amorphous SiO$_2$ bearing 4.1 silicon-bound CH$_3$ groups per square nanometer, C atom (in a molecule with no bond to the surface; bonded to 3 H and C; one of 3 alike) of intact adsorbed dicobalt hexacarbonyl tert-butylacetylene, 0.69 nm⁻² coverage / r²SCAN ΔSCF on r²SCAN+rVV10 geometries (remark: not checked against measurements; one small patch, and a learned potential made the glass) / core-level C 1s binding-energy shift (relative to C bonded to 3 H and C in gaseous CCTBA) -1.10 eV / initial-state part of the C 1s shift (relative to C bonded to 3 H and C in gaseous CCTBA) -0.51 eV / final-state (screening) part of the C 1s shift (relative to C bonded to 3 H and C in gaseous CCTBA) -0.59 eV
the gas-phase reaction BiMe2(tBu) → BiMe2 + tBu / a collision-limit estimate on PBE0-D3(BJ) (remark: not checked against measurements) / log10 of the upper limit to the high-pressure-limit rate constant (s⁻¹) at 200 °C 1.0 / log10 of the upper limit to the high-pressure-limit rate constant (s⁻¹) at 300 °C 4.3 / log10 of the upper limit to the high-pressure-limit rate constant (s⁻¹) at 400 °C 6.5
F adatom on free-standing monolayer 2H-MoTe$_2$ / HSE06 (remark: not checked against measurements) / formation energy for charge state q = 0, with F$_2$ gas as the source -1.15 eV
the aqueous cleavage of the Ge-Si bond of GeH(SiH3)2-SiH3 (a cluster model of SiGe) by OH⁻, 3 further explicit waters, etchant at 1 mol/L, direct path with no adduct / PBE0-D3(BJ)/SMD//B3LYP-D4 (remark: this method missed its lab check) / complexation free energy at 25 °C (reactant complex minus separated reactants) 31.6 kJ/mol / intermediate free energy referenced to the free reactants (bond broken, entering group bonded to the centre, 25 °C) 117.2 kJ/mol / free energy of the hydrogen-transfer transition state TS2 with respect to the isolated reactants at 25 °C 124.8 kJ/mol / G$_{rel}$ of the product complex (25 °C, reference: infinitely separated reactants) 49.3 kJ/mol
pristine Mo(110), reaction [C4H7O]* + HfCl4 → Cl* + [C4H7O]HfCl3* at a full inhibitor layer of butanal (bound by butanal → C4H7O* + ½ H2; 5.9 per nm²), less one molecule per cell,, 1.54 nm² periodic slab, gas held at 10 Pa / transition-state theory on rev-vdW-DF2//r²SCAN+rVV10 (remark: not checked against measurements; an inhibitor lifts off the surface, over an unknown barrier; an unconfirmed saddle; includes a rearrangement of the surface; the product can fall back, so it assumes a further step that takes 1 s; the top may be a constrained point on the way into the layer; with estimated vibrations) / log10 of the net turnover frequency in s⁻¹ at 150 °C, neglecting competing reactions -9.7 / log10 of the net turnover frequency in s⁻¹ at 250 °C, neglecting competing reactions -10.4 / log10 of the net turnover frequency in s⁻¹ at 350 °C, neglecting competing reactions -10.8
Si vacancy on Ni/Si-terminated fluorite NiSi2(110), unreconstructed surface / RPBE (remark: the same calculation in r2SCAN missed its lab check on pure metals' adatoms; this ideal face wouldn't be stable in equilibrium) / migration energy E$_m$ for motion along [$\bar{1}$10] 0.92 eV / migration energy E$_m$ for motion across [$\bar{1}$10] 1.11 eV
bare amorphous HfO$_2$ surface, aniline adsorbed, surface cell area 1.19 nm² / ωB97M-V//r²SCAN+rVV10 (remark: not checked against measurements; one patch of a glass that a learned potential made) / E$_{ads}$ of the molecule (negative = bound) -2.27 eV
In-Ga-Zn oxide (amorphous, 2:1:2 metal atomic ratio), O atom (bonded to 1 In and 3 Zn at 1.92 to 2.12 Å), quenched sample no. 2, free of defects / LAK on r²SCAN geometries (remark: such values missed their lab check; a learned potential made the glass) / ¹⁷O quadrupolar coupling constant C_Q 1.76 MHz
gas-phase dissociation SiMe2F(NHSiMe3) → SiMe2(NHSiMe3) + F / ωB97M-V//ωB97X-D3(BJ) (remark: not checked against measurements) / 0 K bond dissociation energy 7.01 eV
amorphous Ga-Zn-O with Ga:Zn = 1:1, Ga atom (bonded to 4 O at 1.81 to 1.85 Å), quenched sample no. 1, free of defects / r2SCAN (remark: such values missed their lab check; a learned potential made the glass) / nuclear quadrupole coupling constant C_Q of ⁷¹Ga -3.3 MHz / quadrupole asymmetry parameter η 0.87
CH$_4$ adsorbed on the Al/Co termination of CoAl(110) / rev-vdW-DF2 / ΔE$_{ZPE}$ upon adsorption 0.02 eV / q$_{ads}$ (Bader) -0.03 e / ΔWF on adsorption, 0.91 nm² per adsorbate -0.05 eV / highest-frequency harmonic mode of the adsorbate 3054 cm^-1
elementary step N$_2$H$_4$* → 2 NH$_2$* over Ru(0001) in the presence of 1.9 coadsorbed acac ligands per nm², 1.59 nm² cell, acac: acetylacetonate / rev-vdW-DF2 (remark: this method missed its lab check on clean surfaces' barriers) / E$_a$ from the adsorbed reactant 0.64 eV / reverse activation barrier from the separately adsorbed products 1.71 eV
In-Ga-Zn oxide (amorphous, 4:2:3 metal atomic ratio), In atom (bonded to 6 O at 2.10 to 2.41 Å), quenched sample no. 1, free of defects / LAK on r²SCAN geometries (remark: such values missed their lab check, which had only other elements; a learned potential made the glass) / nuclear quadrupole interaction constant C_Q(¹¹⁵In) -230 MHz
Ti (P63/mmc), slip by 1/3[-1-123] on (11-22) / LDA on r²SCAN geometries (remark: not checked against measurements) / unstable stacking fault energy γ$_{usf}$ with relaxation only normal to the slip plane 1122 mJ/m²
CHNH* → HCN* + H* on Al/Ni-terminated NiAl(110) / harmonic transition-state theory on r²SCAN+rVV10//rev-vdW-DF2 (remark: the same calculation in rev-vdW-DF2 missed its lab check on barriers) / lg(k$_{fwd}$/s⁻¹) at 200 °C -0.7 / lg(k$_{fwd}$/s⁻¹) at 300 °C 1.8 / lg(k$_{fwd}$/s⁻¹) at 400 °C 3.5 / log₁₀(k_−1/s⁻¹), reverse step, per site with θ = 1 for each reacting adsorbate, T = 300 °C 1.0
Ge in place of one Si atom in the top plane of the Ru/Si-terminated CsCl-type RuSi(110) surface / RPBE on rescaled rev-vdW-DF2 geometries (remark: the same calculation in rev-vdW-DF2 missed its lab check on pure metals) / reaction energy ΔE for host + Ge(s) → Ge-substituted host + Si(s) 0.08 eV / energy of the impurity at this site relative to the same kind of site 4.2 Å deep (negative means more stable here) -0.90 eV